Computed values

ordered Ba0.25Sr0.75C2 (C2); HSE06 (remark: doubtful: it includes the strain energy of another functional's geometry); formation energy referenced to the C2/c phases of BaC2 and SrC2: 5.739 meV per atom
ordered Ba0.5Sr0.5C2 (P-1); r²SCAN+D3(BJ)-ATM (remark: doubtful: it includes the strain energy of another functional's geometry); formation energy referenced to the C2/c phases of BaC2 and SrC2: 1.049 meV per atom